DFT results

- amorphous form of InGaZnO4, O atom (bonded to 2 Ga and 1 Zn; 2.51 Å from the defect) at an O vacancy holding two H (charge 0; as two H on metals; the missing O was bonded to 3 In and 1 Ga; nearest metals Ga at 1.7 Å, In at 2.1 Å, In at 2.3 Å, In at 2.6 Å and Zn at 3.4 Å): HSE06 on r²SCAN geometries (remark: such values missed their lab check; a learned potential made the glass) ¹⁷O quadrupolar coupling constant C_Q 5.51 MHz
- non-crystalline Ga-Zn oxide of metal composition Ga:Zn = 1:1, O atom (bonded to 3 Ga; 2.60 Å from the defect) at an O vacancy holding one H (charge +1; as H on metal; the missing O was bonded to 3 Ga; nearest metals Ga at 1.7 Å, Ga at 2.0 Å, Ga at 2.7 Å, Zn at 3.2 Å and Zn at 3.2 Å): LAK on r²SCAN geometries (remark: such values missed their lab check; a learned potential made the glass) ¹⁷O quadrupolar coupling constant C_Q 4.48 MHz
- non-crystalline In-Zn oxide of metal composition In:Zn = 1:3, O atom (bonded to 1 In and 3 Zn; 3.32 Å from the defect) at an O vacancy (charge 0; the missing O was bonded to 2 In and 2 Zn; nearest metals In at 1.7 Å, Zn at 2.3 Å, In at 2.5 Å, Zn at 2.6 Å and Zn at 3.1 Å): LAK on r²SCAN geometries (remark: such values missed their lab check; a learned potential made the glass; it may ionize in a larger cell; includes a lasting rearrangement of the glass) ¹⁷O quadrupolar coupling constant C_Q -1.69 MHz
- amorphous multicomponent oxide with In, Ga and Zn cations in a mole ratio of 2:2:1, O atom (bonded to 2 In and 2 Zn at 2.02 to 2.19 Å), melt-quench model no. 8, without defects: r²SCAN with semicore states (remark: such values missed their lab check; a learned potential made the glass) ¹⁷O quadrupolar coupling constant C_Q 1.39 MHz
- amorphous multicomponent oxide with In, Ga and Zn cations in a mole ratio of 3:1:2, O atom (bonded to 2 Ga and 1 Zn at 1.81 to 1.91 Å), melt-quench model no. 4, without defects: HSE06 on r²SCAN geometries (remark: such values missed their lab check; a learned potential made the glass) ¹⁷O quadrupolar coupling constant C_Q 2.57 MHz
- amorphous multicomponent oxide with In, Ga and Zn cations in a mole ratio of 1:3:2, O atom (bonded to 1 In and 2 Ga; 3.91 Å from the defect) at interstitial H (charge +1; as a hydroxyl; nearest metals Ga at 2.4 Å, Zn at 2.6 Å, In at 2.6 Å, Ga at 2.7 Å and Zn at 2.9 Å): HSE06 on r²SCAN geometries (remark: such values missed their lab check; a learned potential made the glass) ¹⁷O quadrupolar coupling constant C_Q 5.23 MHz
- amorphous multicomponent oxide with In, Ga and Zn cations in a mole ratio of 3:1:1, O atom (bonded to 2 In and 1 Ga at 1.82 to 2.21 Å), melt-quench model no. 4, without defects: HSE06 on r²SCAN geometries (remark: such values missed their lab check; a learned potential made the glass; the sign means little, as η is near 1) ¹⁷O quadrupolar coupling constant C_Q -2.95 MHz
- amorphous multicomponent oxide with In, Ga and Zn cations in a mole ratio of 2:1:2, O atom (bonded to 2 In and 2 Zn; 2.79 Å from the defect) at interstitial H (charge +1; as a hydroxyl; nearest metals Zn at 2.5 Å, Zn at 2.6 Å, In at 2.8 Å, Zn at 2.9 Å and Zn at 3.0 Å): LAK on r²SCAN geometries (remark: such values missed their lab check; a learned potential made the glass) ¹⁷O quadrupolar coupling constant C_Q 1.36 MHz
- amorphous In-Ga-Zn oxide (In:Ga:Zn = 1:1:2), O atom (bonded to 1 In, 1 Ga and 1 Zn; 2.96 Å from the defect) at an O vacancy holding one H (charge +1; as H on metal; the missing O was bonded to 1 In, 1 Ga and 2 Zn; nearest metals In at 2.0 Å, Zn at 2.3 Å, Zn at 2.4 Å, Ga at 2.7 Å and Zn at 3.5 Å): HSE06 on r²SCAN geometries (remark: such values missed their lab check; a learned potential made the glass; includes a lasting rearrangement of the glass) ¹⁷O quadrupolar coupling constant C_Q 3.47 MHz
- amorphous In-Ga-Zn oxide (In:Ga:Zn = 4:2:3), O atom (bonded to 2 In and 2 Zn; 3.95 Å from the defect) at interstitial H (charge -1; as a hydroxyl; nearest metals In at 2.3 Å, Zn at 2.5 Å, In at 2.6 Å, Zn at 2.8 Å and In at 2.9 Å): HSE06 on r²SCAN geometries (remark: such values missed their lab check; a learned potential made the glass; metals trap two of the electrons, and in HSE06 such forms are almost never as stable as charge +1; includes a lasting rearrangement of the glass; the sign means little, as η is near 1) ¹⁷O quadrupolar coupling constant C_Q 1.93 MHz
- non-crystalline Ga-Zn oxide of metal composition Ga:Zn = 1:5, O atom (bonded to 3 Zn at 1.89 to 1.92 Å), melt-quench model no. 1, without defects: DFT (r2SCAN) (remark: such values missed their lab check; a learned potential made the glass) ¹⁷O quadrupolar coupling constant C_Q 4.47 MHz, EFG asymmetry parameter η 0.23
- amorphous In-Ga-Zn oxide (In:Ga:Zn = 1:4:1), O atom (bonded to 1 In, 1 Ga and 1 Zn; 1.87 Å from the defect) at interstitial H (charge -1; as a hydroxyl; nearest metals Ga at 2.4 Å, Zn at 2.5 Å, Zn at 2.5 Å, Ga at 2.8 Å and In at 3.0 Å): DFT (r2SCAN) (remark: such values missed their lab check; a learned potential made the glass; it may ionize in a larger cell; metals trap two of the electrons, and in HSE06 such forms are almost never as stable as charge +1) ¹⁷O quadrupolar coupling constant C_Q 3.12 MHz, EFG asymmetry parameter η 0.41
- non-crystalline In-Zn oxide of metal composition In:Zn = 2:1, O atom (bonded to 3 In and 1 Zn; 3.05 Å from the defect) at an O vacancy (charge 0; the missing O was bonded to 3 In; nearest metals In at 1.6 Å, In at 2.0 Å, In at 2.3 Å, In at 3.6 Å and In at 3.6 Å): LAK on r²SCAN geometries (remark: such values missed their lab check; a learned potential made the glass; it may ionize in a larger cell) ¹⁷O quadrupolar coupling constant C_Q -2.71 MHz
- non-crystalline In-Ga oxide of metal composition In:Ga = 1:1, O atom (bonded to 2 In and 2 Ga; 3.09 Å from the defect) at interstitial H (charge -1; as H on metal; nearest metals In at 1.9 Å, In at 2.0 Å, Ga at 2.6 Å, In at 2.9 Å and Ga at 3.4 Å): LAK on r²SCAN geometries (remark: such values missed their lab check; a learned potential made the glass; usually not the lowest form at this charge; includes a lasting rearrangement of the glass) ¹⁷O quadrupolar coupling constant C_Q 2.25 MHz
- amorphous multicomponent oxide with In, Ga and Zn cations in a mole ratio of 2:1:1, O atom (bonded to 2 In, 1 Ga and 1 Zn at 1.88 to 2.60 Å), melt-quench model no. 7, without defects: LAK on r²SCAN geometries (remark: such values missed their lab check; a learned potential made the glass; the sign means little, as η is near 1) ¹⁷O quadrupolar coupling constant C_Q 2.32 MHz